At the DFT (r2SCAN) level, Zr2NiP2 (P63/mmc) shows a magnetic moment of 0.00 Bohr magnetons per atom.

According to DFT (r2SCAN), hexagonal BaHgPb (P-6m2) has a magnetic moment of 0.00 Bohr magnetons per atom.

At the DFT (r2SCAN) level, orthorhombic As2CuMn2Ni (Pmn21) shows a magnetic moment of 0.00 Bohr magnetons per atom.

At the DFT (r2SCAN) level, antifluorite Be2Si shows a magnetic moment of 0.00 Bohr magnetons per atom.